1. reaction CH$_3$C(O)O* + O* → CH$_2$C(O)O* + OH* on the Mo(111) surface: RPBE//rev-vdW-DF2 activation energy relative to the separately adsorbed reactants 0.65 eV
2. the reaction Rh(CH2CHCH2)(CO)2* + H* → Rh(CO)2* + CH3CHCH2* on Rh(111): optB88-vdW//rev-vdW-DF2 (remark: the same calculation in rev-vdW-DF2 missed its lab check; DFT didn't follow the whole path) activation energy relative to the separately adsorbed reactants 1.23 eV
3. the reaction Ru(C2H5)Cp(CO)2* + O* → Ru(CH3CH)Cp(CO)2* + OH* on Ru(0001) precovered with 7.5 O per nm², 1.59 nm² cell: rev-vdW-DF2 (remark: this method missed its lab check on clean surfaces' barriers; an adsorbed state may be short-lived) activation energy relative to the separately adsorbed reactants 1.13 eV
4. cyclo[CH(O)CHCH$_2$CHCHCH]_ad + O_ad → cyclo[CCH(O)CHCH$_2$CHCH]_ad + OH_ad on the (211) surface of Ir: r2SCAN+rVV10//rev-vdW-DF2 (remark: the same calculation in rev-vdW-DF2 missed its lab check) activation energy relative to the separately adsorbed reactants 1.74 eV
5. β-Mo$_2$N(001) surface reaction MoH$_2$(ad) + H(ad) → MoH(ad) + H$_2$(ad) (Mo/N termination): rev-vdW-DF2 (remark: this method missed its lab check) activation energy relative to the separately adsorbed reactants 0.97 eV